* ScTiNbAu [P4mm]: GGA-PBEsol E_f -0.3 eV/atom
* MgVPd2 [P4/mmm]: mBEEF E_f -0.5 eV/atom
* monoclinic Al2Cs2P2S [C2/m, #12]: LAK (remark: doubtful: it includes the strain energy of another functional's geometry) E_f -1.0 eV/atom
* trigonal Hf3S3Se2Te [P3m1, #156]: LDA E_f -1.4 eV/atom
* tetragonal Sn3Fe4 [I4/mmm, #139]: MS-PBEl (remark: doubtful: it includes the strain energy of another functional's geometry) E_f 0.1 eV/atom
* tetragonal Mn2B [I4/mcm, #140]: BLYP E_f -0.3 eV/atom [measured: formation enthalpy = -91.6 kJ/mol (tetragonal, 298 K)]
* orthorhombic Nb2WHfC4 [Pmmm, #47]: r²SCAN E_f -0.6 eV/atom
* rhombohedral ZrYP2 [R-3m, #166]: r2SCAN+SOC E_f -1.7 eV/atom
* tetragonal AlCuMg [I4mm, #107]: SCAN E_f -0.2 eV/atom
* tetragonal Zn2AgRu [P4/mmm, #123]: HSE E_f -0.1 eV/atom
* hexagonal ordered W0.2Mo0.8C [P-6m2, #187]: AM05 (remark: doubtful: it includes the strain energy of another functional's geometry) E_f -0.3 eV/atom
* tetragonal GaCd2LiS4 [I-42m, #121]: AM05 E_f -0.8 eV/atom
* Ca2MgCdO4 [Cmmm]: r2SCAN+D3(BJ)-ATM E_f -2.7 eV/atom
* tetragonal GaZn2Nb [P4/mmm, #123]: rMS-RPBEl E_f -0.3 eV/atom
* orthorhombic ordered MnFeIn1.5Ga0.5 [Fmmm, #69]: MS-PBEl (remark: not the ground state; doubtful: it includes the strain energy of another functional's geometry) E_f 0.1 eV/atom
* hexagonal Hf3La [P-6m2, #187]: r²SCAN E_f 0.2 eV/atom
* trigonal InSiO3 [P-31m, #162]: HSE E_f -2.0 eV/atom
* monoclinic Pb2HgBr4 [C2/m, #12]: r²SCAN E_f -1.0 eV/atom
* orthorhombic ordered Ga0.75Al0.25N [Pmm2, #25]: mBEEF (remark: doubtful: it includes the strain energy of another functional's geometry) E_f -0.9 eV/atom
* cubic CsPN2 [Fd-3m, #227]: PET-MAD-S 1.6 (machine-learned potential) E_f -0.6 eV/atom
* hexagonal CaRbAt3 [P63/mmc, #194]: r²SCAN E_f -1.8 eV/atom
* orthorhombic ordered Ta2W0.5Mo0.5Pt [Amm2, #38]: PET-OMAD-S (machine-learned potential) E_f -0.3 eV/atom
* hexagonal Sn3Cu2Sc [P6/mmm, #191]: LDA (remark: doubtful: it includes the strain energy of another functional's geometry) E_f 0.1 eV/atom
* tetragonal CuNi2MnN [P4/mmm, #123]: LDA (remark: not the ground state; doubtful: it includes the strain energy of another functional's geometry) E_f -0.1 eV/atom